Computed values

Task: estimate the r²SCAN+rVV10 result for a shorted FeCAP made of (001)-oriented Pca21 Hf₀.₅Zr₀.₅O₂ and W(110) electrodes (6 cation planes thick, ordered alloy, bcc W strained to fit the film, abrupt single-domain model, polarization counted from cubic fluorite) (remark: the same calculation in HSE06 missed its lab check; the film is so thin that its interfaces distort its middle).
Answer: electron injection barrier at the electrode from which the polarization points away 1.60 eV, electron Schottky barrier height with polarization pointing toward the interface 1.84 eV, hole Schottky barrier height with polarization pointing away from the interface 3.05 eV and hole barrier height for polarization directed toward the interface 2.81 eV

Task: estimate the r²SCAN+rVV10 result for a shorted SrRuO₃(001)/PbTiO₃(001)/SrRuO₃(001) MFM stack (tetragonal P4mm ferroelectric, RuO₂ electrode termination) (17 cation planes thick, ending in PbO, cubic perovskite SrRuO3 strained to fit the film, abrupt single-domain model, with Sr in place of all the outermost cations at its top interface, polarized toward the top interface) (remark: the same calculation in HSE06 missed its lab check; carriers spilled into the film in r2SCAN+rVV10, so barriers and fields reflect a pinned band edge, not the interface).
Answer: electron injection barrier at the electrode from which the polarization points away 1.19 eV, electron Schottky barrier height with polarization pointing toward the interface -0.29 eV, hole Schottky barrier height with polarization pointing away from the interface 0.75 eV and hole barrier height for polarization directed toward the interface 2.24 eV

Task: estimate the PBEsol on r²SCAN+rVV10 geometries result for a shorted capacitor of wurtzite Al0.67Sc0.33N (0001) on Ti-ended TiN(111) and under Ru(0001) (8 cation planes thick, ordered alloy with zigzag chains of the rarer cation, rock-salt TiN and hcp Ru strained to fit the film, abrupt single-domain model, polarized toward the top interface) (remark: the same calculation in HSE06 missed its lab check; the bottom electrode is strained by up to 5.6%).
Answer: electron injection barrier at the electrode from which the polarization points away 0.52 eV, electron Schottky barrier height with polarization pointing toward the interface 1.37 eV, hole Schottky barrier height with polarization pointing away from the interface 2.36 eV and hole barrier height for polarization directed toward the interface 1.51 eV

Q: What does r²SCAN+rVV10 give for a shorted capacitor of wurtzite Al0.67Sc0.33N (0001) between Zr-ended ZrB2(0001) electrodes (8 cation planes thick, ordered alloy with zigzag chains of the rarer cation, AlB2-type ZrB2 strained to fit the film, abrupt single-domain model) (remark: the same calculation in HSE06 missed its lab check; carriers spilled into the film in r2SCAN+rVV10, so barriers and fields reflect a pinned band edge, not the interface)?
A: The electron injection barrier at the electrode from which the polarization points away is -0.38 eV, the electron Schottky barrier height with polarization pointing toward the interface is 1.16 eV, the hole Schottky barrier height with polarization pointing away from the interface is 3.81 eV and the hole barrier height for polarization directed toward the interface is 2.27 eV.

Task: estimate the HSE06 band edges on the r²SCAN+rVV10 line-up result for a shorted FeCAP made of (001)-oriented Pca21 Hf₀.₅Zr₀.₅O₂ and Cu(111) electrodes (8 cation planes thick, ordered alloy, fcc Cu strained to fit the film, abrupt single-domain model, polarization counted from cubic fluorite) (remark: this method missed its lab check).
Answer: electron injection barrier at the electrode from which the polarization points away 2.45 eV, electron Schottky barrier height with polarization pointing toward the interface 2.92 eV, hole Schottky barrier height with polarization pointing away from the interface 3.33 eV and hole barrier height for polarization directed toward the interface 2.86 eV

Task: estimate the PBEsol on r²SCAN+rVV10 geometries result for a short-circuited Cu(001)/PbZr₀.₅Ti₀.₅O₃(001)/Cu(001) capacitor with a tetragonal P4mm film (17 cation planes thick, ending in (Zr,Ti)O2, ordered alloy, fcc Cu strained to fit the film, abrupt single-domain model) (remark: the same calculation in HSE06 missed its lab check; a band edge may be pinned at the Fermi level).
Answer: electron injection barrier at the electrode from which the polarization points away 1.17 eV, electron Schottky barrier height with polarization pointing toward the interface 0.15 eV, hole Schottky barrier height with polarization pointing away from the interface 1.24 eV and hole barrier height for polarization directed toward the interface 2.25 eV

Task: estimate the r²SCAN+rVV10 result for a shorted FeCAP made of (111)-oriented Pca21 Hf₀.₅Zr₀.₅O₂ and Ru(0001) electrodes (6 cation planes thick, ordered alloy, at -1% biaxial strain, hcp Ru strained to fit the film, abrupt single-domain model, polarization counted from cubic fluorite) (remark: the same calculation in HSE06 missed its lab check).
Answer: electron injection barrier at the electrode from which the polarization points away 1.81 eV, electron Schottky barrier height with polarization pointing toward the interface 2.04 eV, hole Schottky barrier height with polarization pointing away from the interface 2.80 eV and hole barrier height for polarization directed toward the interface 2.57 eV

Q: What does TASK on r²SCAN+rVV10 geometries give for a polar Pca2_1 HfO₂(001) slab between the Ta faces of two TaC(111) electrodes shorted together (8 cation planes thick, rock-salt TaC strained to fit the film, abrupt single-domain model, polarization counted from cubic fluorite) (remark: the same calculation in HSE06 missed its lab check)?
A: The electron injection barrier at the electrode from which the polarization points away is 1.82 eV, the electron Schottky barrier height with polarization pointing toward the interface is 2.47 eV, the hole Schottky barrier height with polarization pointing away from the interface is 4.05 eV and the hole barrier height for polarization directed toward the interface is 3.40 eV.

Task: estimate the PBEsol on r²SCAN+rVV10 geometries result for a wurtzite-phase GaN(0001) layer between two copper (111) contacts held at the same potential (8 cation planes thick, fcc Cu strained to fit the film, abrupt single-domain model) (remark: the same calculation in HSE06 missed its lab check; in GaN, electron barriers came out too high and hole barriers too low).
Answer: electron injection barrier at the electrode from which the polarization points away 0.82 eV, electron Schottky barrier height with polarization pointing toward the interface 0.90 eV, hole Schottky barrier height with polarization pointing away from the interface 1.09 eV and hole barrier height for polarization directed toward the interface 1.01 eV

Task: estimate the LDA on r²SCAN+rVV10 geometries result for a polar Pca2_1 ZrO₂(001) slab between the O faces of two RuO₂(100) electrodes shorted together (8 cation planes thick, rutile RuO2 strained to fit the film, abrupt single-domain model, polarization counted from cubic fluorite, polarity named as it started) (remark: the same calculation in HSE06 missed its lab check; the film's middle turned into the tetragonal phase; an electrode reconstructed; sensitive to spin).
Answer: electron injection barrier at the electrode from which the polarization points away 2.27 eV, electron Schottky barrier height with polarization pointing toward the interface 2.34 eV, hole Schottky barrier height with polarization pointing away from the interface 1.75 eV and hole barrier height for polarization directed toward the interface 1.68 eV

Task: estimate the HSE06 band edges on the r²SCAN+rVV10 line-up result for a polar orthorhombic ZrO₂(111) thin film (space group Pca2_1) with silicon-terminated CoSi₂(111) top and bottom electrodes shorted together (6 cation planes thick, fluorite-type CoSi2 strained to fit the film, abrupt single-domain model, polarization counted from cubic fluorite) (remark: this method missed its lab check).
Answer: electron injection barrier at the electrode from which the polarization points away 1.77 eV, electron Schottky barrier height with polarization pointing toward the interface 1.85 eV, hole Schottky barrier height with polarization pointing away from the interface 3.78 eV and hole barrier height for polarization directed toward the interface 3.71 eV

Task: estimate the LDA on r²SCAN+rVV10 geometries result for a short-circuited IrO₂(101)/GaN(0001)/IrO₂(101) capacitor with a wurtzite film and O-terminated electrodes (8 cation planes thick, rutile IrO2 strained to fit the film, single domain) (remark: the same calculation in HSE06 missed its lab check; the electrode is strained by up to 5.6%; an interface reacted; in GaN, electron barriers came out too high and hole barriers too low).
Answer: electron injection barrier at the electrode from which the polarization points away 0.56 eV, electron Schottky barrier height with polarization pointing toward the interface 1.15 eV, hole Schottky barrier height with polarization pointing away from the interface 1.41 eV and hole barrier height for polarization directed toward the interface 0.82 eV

Q: What does PBEsol on r²SCAN+rVV10 geometries give for a KNbO₃(001) thin-film capacitor (polar tetragonal P4mm phase) with TiC(001) electrodes at zero bias (short circuit) (17 cation planes thick, ending in KO, rock-salt TiC strained to fit the film, abrupt single-domain model) (remark: the same calculation in HSE06 missed its lab check; the electrode is strained by up to 8.1%; sensitive to the k-mesh; carriers spilled into the film in r2SCAN+rVV10, so barriers and fields reflect a pinned band edge, not the interface)?
A: The electron injection barrier at the electrode from which the polarization points away is 0.14 eV, the electron Schottky barrier height with polarization pointing toward the interface is -0.49 eV, the hole Schottky barrier height with polarization pointing away from the interface is 1.40 eV and the hole barrier height for polarization directed toward the interface is 2.03 eV.

Task: estimate the LDA on r²SCAN+rVV10 geometries result for a shorted FeCAP made of (001)-oriented Pca21 Hf₀.₅Zr₀.₅O₂ and Mo(110) electrodes (8 cation planes thick, ordered alloy, bcc Mo strained to fit the film, abrupt single-domain model, polarization counted from cubic fluorite, with 1/2 O added and 1/2 H added for each outermost cation at its top interface, polarized away from the top interface) (remark: the same calculation in HSE06 missed its lab check).
Answer: electron injection barrier at the electrode from which the polarization points away 1.49 eV, electron Schottky barrier height with polarization pointing toward the interface 1.13 eV, hole Schottky barrier height with polarization pointing away from the interface 2.49 eV and hole barrier height for polarization directed toward the interface 2.85 eV

Q: What does RPBE on r²SCAN+rVV10 geometries give for WZ AlN(0001) between Mo-terminated MoN(0001) plates with no voltage across them (8 cation planes thick, NiAs-type MoN strained to fit the film, abrupt single-domain model) (remark: the same calculation in HSE06 missed its lab check)?
A: The electron injection barrier at the electrode from which the polarization points away is 2.07 eV, the electron Schottky barrier height with polarization pointing toward the interface is 2.72 eV, the hole Schottky barrier height with polarization pointing away from the interface is 2.28 eV and the hole barrier height for polarization directed toward the interface is 1.63 eV.

Task: estimate the LDA on r²SCAN+rVV10 geometries result for a shorted capacitor of wurtzite AlN (0001) between Cu(001) electrodes (8 cation planes thick, fcc Cu strained to fit the film, abrupt single-domain model) (remark: the same calculation in HSE06 missed its lab check; the electrode is strained by up to 6.4%).
Answer: electron injection barrier at the electrode from which the polarization points away 3.09 eV, electron Schottky barrier height with polarization pointing toward the interface 2.25 eV, hole Schottky barrier height with polarization pointing away from the interface 1.20 eV and hole barrier height for polarization directed toward the interface 2.05 eV

Task: estimate the PBEsol on r²SCAN+rVV10 geometries result for a shorted capacitor of wurtzite Al0.67Sc0.33N (0001) between Al(111) electrodes (8 cation planes thick, ordered alloy with zigzag chains of the rarer cation, fcc Al strained to fit the film, abrupt single-domain model, with 1/3 N removed for each outermost cation at its top interface, polarized away from the top interface) (remark: the same calculation in HSE06 missed its lab check).
Answer: electron injection barrier at the electrode from which the polarization points away 0.55 eV, electron Schottky barrier height with polarization pointing toward the interface 0.85 eV, hole Schottky barrier height with polarization pointing away from the interface 2.27 eV and hole barrier height for polarization directed toward the interface 1.97 eV

Q: What does TASK on r²SCAN+rVV10 geometries give for a wurtzite-phase Al₀.₇₅Sc₀.₂₅N(0001) layer between two tungsten (110) contacts held at the same potential (8 cation planes thick, ordered alloy with zigzag chains of the rarer cation, bcc W strained to fit the film, abrupt single-domain model) (remark: the same calculation in HSE06 missed its lab check; the electrode is strained by up to 6.7%)?
A: The electron injection barrier at the electrode from which the polarization points away is 1.72 eV, the electron Schottky barrier height with polarization pointing toward the interface is 2.68 eV, the hole Schottky barrier height with polarization pointing away from the interface is 3.15 eV and the hole barrier height for polarization directed toward the interface is 2.20 eV.

Task: estimate the RPBE on r²SCAN+rVV10 geometries result for a short-circuited TiN(111)/Zn₀.₆₇Mg₀.₃₃O(0001)/TiN(111) capacitor with a wurtzite film and N-terminated electrodes (8 cation planes thick, ordered alloy with zigzag chains of the rarer cation, rock-salt TiN strained to fit the film, abrupt single-domain model) (remark: the same calculation in HSE06 missed its lab check; the electrode is strained by up to 6.1%; an electrode reconstructed; a band edge is near the Fermi level in r2SCAN+rVV10, so carriers may spill into the film).
Answer: electron injection barrier at the electrode from which the polarization points away 0.15 eV, electron Schottky barrier height with polarization pointing toward the interface 0.88 eV, hole Schottky barrier height with polarization pointing away from the interface 1.67 eV and hole barrier height for polarization directed toward the interface 0.94 eV

Task: estimate the PBEsol on r²SCAN+rVV10 geometries result for a short-circuited Pt(001)/BaTiO₃(001)/Pt(001) capacitor with a tetragonal P4mm film (17 cation planes thick, ending in BaO, at -3% biaxial strain, fcc Pt strained to fit the film, single domain) (remark: the same calculation in HSE06 missed its lab check; an interface reacted).
Answer: electron injection barrier at the electrode from which the polarization points away 0.36 eV, electron Schottky barrier height with polarization pointing toward the interface 0.65 eV, hole Schottky barrier height with polarization pointing away from the interface 1.53 eV and hole barrier height for polarization directed toward the interface 1.24 eV

Q: What does LDA on r²SCAN+rVV10 geometries give for a Pca21 Hf₀.₅Zr₀.₅O₂(001) capacitor with VO₂-terminated SrVO₃(001) electrodes under short-circuit boundary conditions (8 cation planes thick, ordered alloy, cubic perovskite SrVO3 strained to fit the film, abrupt single-domain model, polarization counted from cubic fluorite) (remark: the same calculation in HSE06 missed its lab check; the electrode is strained by up to 6.8%; an electrode reconstructed; sensitive to spin)?
A: The electron injection barrier at the electrode from which the polarization points away is 2.31 eV, the electron Schottky barrier height with polarization pointing toward the interface is 2.38 eV, the hole Schottky barrier height with polarization pointing away from the interface is 1.68 eV and the hole barrier height for polarization directed toward the interface is 1.61 eV.

Q: What does PBEsol with a finer k-mesh on r²SCAN+rVV10 geometries give for a shorted capacitor of wurtzite Al0.67Sc0.33N (0001) between Mo(110) electrodes (6 cation planes thick, ordered alloy with zigzag chains of the rarer cation, bcc Mo strained to fit the film, abrupt single-domain model) (remark: the same calculation in HSE06 missed its lab check; the film is so thin that its interfaces distort its middle)?
A: The electron injection barrier at the electrode from which the polarization points away is 0.69 eV, the electron Schottky barrier height with polarization pointing toward the interface is 1.15 eV, the hole Schottky barrier height with polarization pointing away from the interface is 2.10 eV and the hole barrier height for polarization directed toward the interface is 1.64 eV.

Task: estimate the HSE06 band edges on the r²SCAN+rVV10 line-up result for a shorted capacitor of polar (Pca21) Hf0.5Zr0.5O2 (001) between Si-ended MoSi2(001) electrodes (8 cation planes thick, ordered alloy, tetragonal MoSi2 strained to fit the film, abrupt single-domain model, polarization counted from cubic fluorite) (remark: this method missed its lab check).
Answer: electron injection barrier at the electrode from which the polarization points away 1.96 eV, electron Schottky barrier height with polarization pointing toward the interface 2.64 eV, hole Schottky barrier height with polarization pointing away from the interface 3.83 eV and hole barrier height for polarization directed toward the interface 3.15 eV

Q: What does r²SCAN+rVV10 give for a wurtzite-phase Al₀.₆₇Sc₀.₃₃N(0001) layer between two gold (111) contacts held at the same potential (8 cation planes thick, ordered alloy with zigzag chains of the rarer cation, fcc Au strained to fit the film, abrupt single-domain model) (remark: the same calculation in HSE06 missed its lab check; an electrode reconstructed)?
A: The electron injection barrier at the electrode from which the polarization points away is 2.14 eV, the electron Schottky barrier height with polarization pointing toward the interface is 1.42 eV, the hole Schottky barrier height with polarization pointing away from the interface is 0.93 eV and the hole barrier height for polarization directed toward the interface is 1.65 eV.

Task: estimate the PBEsol on r²SCAN+rVV10 geometries result for a short-circuited VN(111)/Al₀.₆₇Sc₀.₃₃N(0001)/VN(111) capacitor with a wurtzite film and N-terminated electrodes (8 cation planes thick, ordered alloy with zigzag chains of the rarer cation, rock-salt VN strained to fit the film, abrupt single-domain model) (remark: the same calculation in HSE06 missed its lab check; an electrode reconstructed; sensitive to spin).
Answer: electron injection barrier at the electrode from which the polarization points away 1.92 eV, electron Schottky barrier height with polarization pointing toward the interface 1.88 eV, hole Schottky barrier height with polarization pointing away from the interface 0.78 eV and hole barrier height for polarization directed toward the interface 0.83 eV

Task: estimate the HSE06 band edges on the r²SCAN+rVV10 line-up result for a shorted SrRuO₃(001)/KNbO₃(001)/SrRuO₃(001) MFM stack (tetragonal P4mm ferroelectric, RuO₂ electrode termination) (17 cation planes thick, ending in KO, cubic perovskite SrRuO3 strained to fit the film, abrupt single-domain model) (remark: this method missed its lab check; sensitive to spin).
Answer: electron injection barrier at the electrode from which the polarization points away 1.43 eV, electron Schottky barrier height with polarization pointing toward the interface 0.56 eV, hole Schottky barrier height with polarization pointing away from the interface 1.48 eV and hole barrier height for polarization directed toward the interface 2.34 eV

Task: estimate the PBEsol with a finer k-mesh on r²SCAN+rVV10 geometries result for a shorted capacitor of wurtzite AlN (0001) between SrO-ended SrIrO3(001) electrodes (8 cation planes thick, cubic perovskite SrIrO3 strained to fit the film, abrupt single-domain model) (remark: the same calculation in HSE06 missed its lab check; an electrode reconstructed; carriers spilled into the film in r2SCAN+rVV10, so barriers and fields reflect a pinned band edge, not the interface).
Answer: electron injection barrier at the electrode from which the polarization points away 4.33 eV, electron Schottky barrier height with polarization pointing toward the interface 1.60 eV, hole Schottky barrier height with polarization pointing away from the interface -0.22 eV and hole barrier height for polarization directed toward the interface 2.52 eV

Q: What does TASK on r²SCAN+rVV10 geometries give for a TaN(001)/Pca2_1-HfO₂(001)/TaN(001) capacitor under short-circuit boundary conditions (8 cation planes thick, rock-salt TaN strained to fit the film, abrupt single-domain model, polarization counted from cubic fluorite) (remark: the same calculation in HSE06 missed its lab check; the electrode is strained by up to 6.4%; an electrode reconstructed)?
A: The electron injection barrier at the electrode from which the polarization points away is 2.24 eV, the electron Schottky barrier height with polarization pointing toward the interface is 1.41 eV, the hole Schottky barrier height with polarization pointing away from the interface is 3.57 eV and the hole barrier height for polarization directed toward the interface is 4.40 eV.

Task: estimate the PBEsol on r²SCAN+rVV10 geometries result for a short-circuited RuO₂(100)/AlN(0001)/RuO₂(100) capacitor with a wurtzite film and O-terminated electrodes (8 cation planes thick, rutile RuO2 strained to fit the film, single domain) (remark: the same calculation in HSE06 missed its lab check; an electrode reconstructed; an interface reacted).
Answer: electron injection barrier at the electrode from which the polarization points away 3.15 eV, electron Schottky barrier height with polarization pointing toward the interface 1.83 eV, hole Schottky barrier height with polarization pointing away from the interface 1.03 eV and hole barrier height for polarization directed toward the interface 2.36 eV

Q: What does LDA on r²SCAN+rVV10 geometries give for a shorted SrRuO₃(001)/BaTiO₃(001)/SrRuO₃(001) MFM stack (tetragonal P4mm ferroelectric, SrO electrode termination) (17 cation planes thick, ending in TiO2, cubic perovskite SrRuO3 strained to fit the film, abrupt single-domain model, with Al in place of all the outermost cations at its top interface, polarized toward the top interface, reached by spontaneous reversal from the opposite polarity) (remark: the same calculation in HSE06 missed its lab check; sensitive to spin)?
A: The electron injection barrier at the electrode from which the polarization points away is 0.98 eV, the electron Schottky barrier height with polarization pointing toward the interface is 0.92 eV, the hole Schottky barrier height with polarization pointing away from the interface is 0.79 eV and the hole barrier height for polarization directed toward the interface is 0.86 eV.

Q: What does LDA on r²SCAN+rVV10 geometries give for a wurtzite-phase GaN(0001) layer between two silver (111) contacts held at the same potential (8 cation planes thick, fcc Ag strained to fit the film, abrupt single-domain model) (remark: the same calculation in HSE06 missed its lab check; in GaN, electron barriers came out too high and hole barriers too low)?
A: The electron injection barrier at the electrode from which the polarization points away is 1.60 eV, the electron Schottky barrier height with polarization pointing toward the interface is 0.80 eV, the hole Schottky barrier height with polarization pointing away from the interface is 0.40 eV and the hole barrier height for polarization directed toward the interface is 1.20 eV.

Q: What does PBEsol on r²SCAN+rVV10 geometries give for a short-circuited CoSi₂(111)/Al₀.₆₇Sc₀.₃₃N(0001)/CoSi₂(111) capacitor with a wurtzite film and Si-terminated electrodes (8 cation planes thick, ordered alloy with zigzag chains of the rarer cation, fluorite-type CoSi2 strained to fit the film, abrupt single-domain model) (remark: the same calculation in HSE06 missed its lab check; an electrode reconstructed)?
A: The electron injection barrier at the electrode from which the polarization points away is 0.73 eV, the electron Schottky barrier height with polarization pointing toward the interface is 0.87 eV, the hole Schottky barrier height with polarization pointing away from the interface is 2.10 eV and the hole barrier height for polarization directed toward the interface is 1.97 eV.